First-principles data

DFT (r2SCAN) run on HfTi5N5 in Cm finished: crystallographic density D_x = 6.85 g/cc, decomposition energy (negative if stable) = 20 meV/atom, cohesive energy = 6.71 eV/atom, electronic density of states at the Fermi level N(E_F) = 0.44 per eV per atom